With HSE06 on r2SCAN geometries, we obtain for a Zn atom (bonded to 5 O at 1.93 to 2.39 Å) in InGaZnO4 in a low-density amorphous state at 5.24 g/cm³ (pristine structure from quench run 2) (remark: such values missed their lab check; a learned potential made the glass) a ⁶⁷Zn quadrupolar coupling constant C_Q of -25.6 MHz.